Simulation summary

1. Fe4NbTi (P-3m1, #164), (10-10)-oriented surface, film thickness 4.0 Å: PBEsol+SOC (remark: doubtful) density of states within about 0.2 eV of the Fermi level 1.407 states/eV per atom, largest spin moment on one atom 2.326 μB, largest orbital moment on one atom, in size 0.082 μB
2. Li2O (Pnma), (010) surface, 6.2 Å film: r2SCAN ionization potential 3.96 eV